Computed values

| crystal | symmetry | theory | remark | result |
|---|---|---|---|---|
| RuCoAl₂ | Fm3̄m, #225 | PBE | - | bulk modulus 191 GPa |
| MnFeNi₆ | P4/mmm, #123 | PBEsol | - | density of states N(E) averaged over approximately EF ± 0.2 eV 0.756 states/eV per atom; spin polarization near EF -36.18 %; highest spin magnetic moment among all atomic sites 3.280 μB |
| GeCSi₂O₈ | C2, #5 | MACE-MPA-0 (machine-learned potential) | without LO-TO splitting | highest Γ-point phonon frequency 1114 1/cm |
| Pd₃Te | Fm3̄m, #225 | LDA | - | a 6.335 Å; calculated density 11.68 g cm⁻³; average nearest-neighbor distance ⟨dNN⟩ 2.743 Å |